DFT results

We ran r2SCAN on BaB2O4 [Pbcn] and found that its elongation of the equilibrium shape is 1.533, its flatness of the equilibrium shape is 1.58, its share of the equilibrium shape on its main form of face is 41 %, its mean surface energy of the equilibrium shape is 0.45 J/m², its formation energy of a 5 nm particle is -2.825 eV per atom and its sphericity of the equilibrium shape is 0.82.

We ran r2SCAN on Sn3Sc10Sb3(0001) [No. 189] (remark: on the Sc side of (0001), next to Sc) and found that its barrier to splitting adsorbed H2 in r2SCAN is 0.00 eV, its energy of H2's fragments side by side in r2SCAN is -1.59 eV and its transition-state energy for splitting H2 in r2SCAN is -0.19 eV.

When LaSb3Se6 [P21/m] is calculated with r²SCAN+rVV10, the volume is 28.9 Å³/atom.

When Ta6BaO16 [No. 38] is calculated with a fit to the RPA's screening (on r²SCAN's bands), the inverse range of the screening is 1.35 Å⁻¹.